Calculated properties

compound  symmetry  system  method  EA [eV]
lanthanum lutetium oxide (LaLuO3)  P2_1/m  (010) surface plane, 5.6 Å thick film  DFT-PBE  1.33